Simulation summary

crystal & space group & theory & result \\
\hline
Y₄Se₃SCl₄ & Fmm2, orthorhombic & r2SCAN+D3(BJ) & Γ-point frequency of the computational cell's topmost phonon branch 280.4 1/cm; mixing energy relative to YSCl and YSeCl in the Pmmn structure 3.265 meV atom⁻¹ \\
Ba3SeTe2 & Immm & DFT (PBEsol) & Γ-point frequency of the computational cell's topmost phonon branch 120.9 1/cm \\
Pd₂AgAu & P2/m, monoclinic & EAM (force field) & Γ-point frequency of the computational cell's topmost phonon branch 199.6 1/cm; mixing energy relative to PdAg and PdAu in the R-3m structure -4.054 meV atom⁻¹ \\
HfTi₂Fe₆Sn₃ & Immm, orthorhombic & DFT (r2SCAN) & Γ-point frequency of the computational cell's topmost phonon branch 290.0 1/cm; mixing energy relative to TiFe₂Sn and HfFe₂Sn in the Fm-3m structure 7.764 meV atom⁻¹ \\
Sr3CaF8 & Pm-3m & DFT (PBEsol) & Γ-point frequency of the computational cell's topmost phonon branch 364.7 1/cm; mixing energy relative to CaF₂ and SrF₂ in the Fm-3m structure 10.29 meV atom⁻¹ \\
ZrAuAl & Cmcm, orthorhombic & PET-OMat-S (machine-learned potential) & Γ-point frequency of the computational cell's topmost phonon branch 313.0 1/cm \\
K₃Tl₂InI₆ & Cm, monoclinic & hybrid DFT (HSE06) & Γ-point frequency of the computational cell's topmost phonon branch 104.8 1/cm; mixing energy relative to KTlI₂ and KInI₂ in the R3m structure -0.004 meV atom⁻¹ \\
orthorhombic Cu₂ZnSiSe₄ & - & DFT (r2SCAN) & Γ-point frequency of the computational cell's topmost phonon branch 413.4 1/cm \\